Computed values

formula; symmetry; case; functional; remark; surface energy [J/m2]
W4Ir5Zn; P4/mmm; (101) surface, 11.0 Å film; HSEsol; doubtful: it includes the strain energy of another functional's geometry; 3.68
rhombohedral LiSnBr3 (lithium tin bromide); R3c, #161; (11-20)-oriented surface, d_slab = 3.6 Å; PET-OMAD-S (machine-learned potential); -; 0.14
LaCu2P2; P-3m1; (11-20) surface, 7.9 Å film; PET-OMAD-S (machine-learned potential); -; 0.91
rhombohedral Mg2Pb3S3Se2; R3m, #160; (11-20)-oriented surface, d_slab = 8.1 Å; rVV10; doubtful: it includes the strain energy of another functional's geometry; 0.50
LiZnPO4; I-4; (100) surface, 7.1 Å film; optB88-vdW; doubtful: it includes the strain energy of another functional's geometry; 0.92
TaPt; P4/mmm; (110) surface, 17.8 Å film; optB86b-vdW; doubtful: it includes the strain energy of another functional's geometry; 2.91
monoclinic Mg-Cu-Ga compound Mg4CuGa; C2/c, #15; (001)-oriented surface, d_slab = 9.5 Å; DFT-r2SCAN; -; 0.91
monoclinic Pt-Au-In compound PtAu3In2; C2/m, #12; (100)-oriented surface, d_slab = 19.0 Å; HISS; doubtful: it includes the strain energy of another functional's geometry; 0.98